DFT results

- germanium, Al_Ge defect, net charge -1 e: hybrid DFT (HSE06) distance between Al and its 4 nearest Ge neighbours 2.45 angstrom, harmonic aluminum–germanium stretch constant for the 4 closest germanium atoms 7.3 eV/Å²